Compound  Symmetry  System  Theory  Remark  Result
aqueous cleavage of the Si-H bond of Si(AsH2)(SiH3)(OH)-H (a cluster model of silicon with arsenic) by OH⁻  -  3 further explicit waters, etchant at 1 mol/L, associative path  r2SCAN-D4/SMD//B3LYP-D4  this method missed its lab check  ΔG‡ at 25 °C (maximum rise in G from the reactants or any prior minimum) 56.2 kJ mol⁻¹; log10(k_Eyring/s⁻¹) per bond at 25 °C with 1 mol/L etchant 2.9
gaseous CoH(chd)  -  name: (1,3-cyclohexadiene)hydridocobalt  binary-encounter-Bethe (BEB) theory on Hartree-Fock orbitals with an ωB97M-V threshold  not checked against measurements; Hartree-Fock's electronic state may differ from DFT's  electron-impact ionization rate constant (Maxwellian EEDF, Te = 2 eV) 6.3e-16 m³/s; electron-impact ionization rate constant (Maxwellian EEDF, Te = 3 eV) 4.1e-15 m³/s; electron-impact ionization rate constant (Maxwellian EEDF, Te = 5 eV) 2.3e-14 m³/s; electron-impact ionization rate constant (Maxwellian EEDF, Te = 10 eV) 1.1e-13 m³/s
4H-SiC  P63mc, hexagonal  germanium-for-carbon substitution (Ge_C), on the 2b site with 4 Si neighbours at a mean 1.88 Å  DD-RSH-CAM  -  lowest stable defect charge state 0.00 e
a-InGaO (In:Ga = 1:5)  -  O atom (neighbours Ga at 1.82 Å (which has 4 O), Ga at 1.83 Å (4 O), In at 2.14 Å (4 O); 5.56 Å from the defect) at an O vacancy holding one H (charge 0; as H on metal; the missing O was bonded to 1 In and 2 Ga; nearest metals Ga at 1.8 Å, In at 2.1 Å, Ga at 2.7 Å, Ga at 3.5 Å and Ga at 3.6 Å)  LAK on r2SCAN geometries  not checked against measurements; a learned potential made the glass; it may ionize in a larger cell; this form is never the stable one in HSE06  oxygen-17 isotropic hyperfine coupling (HFC) -164 MHz; ¹⁷O HFC tensor principal value of least magnitude -158 MHz; principal ¹⁷O HFCC (middle in magnitude) -159 MHz; principal value of A(¹⁷O) with the largest magnitude -175 MHz
O-transfer step from adsorbed MoOI to the Mo(110) surface, MoOI* → MoI* + O*  -  -  r2SCAN+rVV10//rev-vdW-DF2  the same calculation in rev-vdW-DF2 missed its lab check  intrinsic activation energy of the surface step, from the adsorbed reactant 0.40 eV
β-Si3N4(0001) surface with 6.0 NH2 groups and 6.0 NH groups per nm²  -  etch step (*N)2(*NH)Sn(NH2) + HF(g) + H2O(g) → (*N)2(*NH)SnF + H2O(g) + NH3(g) (HF replacing NH2, with H2O as the proton's relay; Sn in place of the reacting Si atom), 1.50 nm² cell  transition-state theory on rev-vdW-DF2//r2SCAN+rVV10  r2SCAN+rVV10 missed its lab check on barriers; the products lie above the transition state  log10 of the rate constant of crossing the barrier in s⁻¹ (from an intermediate, 25 °C) 6.5; log10 of the rate constant of crossing the barrier in s⁻¹ (from an intermediate, 250 °C) 9.1; log10 of the rate constant of crossing the barrier in s⁻¹ (from an intermediate, 600 °C) 10.5
wurtzite GaN  -  fluorine-phosphorus pair (F_i–P_N), charge +3  r2SCAN meta-GGA  -  Bader charge on a single Ga atom at 4.1 Å from the defect centre 1.64 e; Bader charge on a single Ga atom at 4.8 Å from the defect centre 1.55 e
amorphous In-Zn oxide (In:Zn = 2:1)  -  Zn atom (bonded to 4 O; 3.46 Å from the defect) at an O vacancy holding two H (charge 0; as two H on metals; the missing O was bonded to 2 In and 2 Zn; nearest metals In at 2.1 Å, Zn at 2.2 Å, Zn at 2.3 Å, In at 2.3 Å and Zn at 3.3 Å)  r2SCAN meta-GGA  not checked against measurements; a learned potential made the glass; with the core hole its sign may differ  initial-state ΔBE(Zn 1s) vs. the Zn mean in the defect-free film 0.01 eV; change in the atom's initial-state Zn 1s binding energy on introducing the defect 0.09 eV